First-principles data

La2NbAsO8 (I-4m2), -1% biaxial strain in the (100) plane | PBEsol (remark: without LO-TO splitting) | highest zone-center phonon 881 cm⁻¹